Calculated properties

a shorted capacitor of polar (Pca21) HfO2 (001) between N-ended VN(111) electrodes, 8 cation planes thick, rock-salt VN strained to fit the film, abrupt single-domain model, polarization counted from cubic fluorite
functional: PBEsol on r2SCAN+rVV10 geometries
remark: the same calculation in r2SCAN+rVV10 missed its lab check; an electrode reconstructed; includes any change in the interface's bonding
Φn(P away from electrode) − Φn(P toward electrode): -1.94 eV